DFT results

Formula, Case, Method, Remark, Result
polar orthorhombic (Pca21) Hf0.5Zr0.5O2 with Sc on 6.25% of the cation sites and compensating vacancies on 1.56% of the O sites, "(001) film at -3% biaxial strain, one quasi-random Hf15Zr15Sc2O63 cell, single domain, axis 1 the long one and 3 along the polarization as counted from fluorite", LDA, not checked against measurements; functionals disagree widely, "piezoelectric constant d33,f of a clamped film (along its normal) -1.10 pm/V"
"O-covered NiAl(110) at a coverage of 8.7 O atoms/nm², starting from the clean surface", 0.92 nm² slab cell, r2SCAN+rVV10, "a rebuilt layer, which a real surface needn't reach; r2SCAN+rVV10's magnetism here may be an artefact", mean Bader charge (added O bonded to 3 Al) -1.76 e; mean O-Al bond length (added O bonded to 3 Al) 1.817 Å